According to RPBE, BiGaO3 [Cm] (compare: mixture) has a RPBE equilibrium volume of 14.38 Å^3/atom and a RPBE formation energy of -1.340 eV/atom.
According to DFT-r2SCAN, AlN3O3Zr3 [R-3] has a calculated direct gap Eg^dir of 3.06 eV.